{"formula": "hexagonal Sc4C2BiSb", "sg": "P-6m2", "case": "Mössbauer hyperfine parameters of 121Sb", "xc": "r²SCAN", "δ(Sb) relative to InSb [mm/s]": -0.55, "e²qQ for Sb [mm/s]": 14.87, "Vzz(Sb) [×10²¹ V/m²]": -33.9, "Sb quadrupolar asymmetry parameter ηQ": 0.00}
{"formula": "rhombohedral Ag3Rb2CsSb2", "sg": "R-3m", "case": "Mössbauer hyperfine parameters of 121Sb", "xc": "r²SCAN+rVV10", "δ(Sb) relative to InSb [mm/s]": 0.90, "e²qQ for Sb [mm/s]": -2.57, "Vzz(Sb) [×10²¹ V/m²]": 5.87, "Sb quadrupolar asymmetry parameter ηQ": 0.00}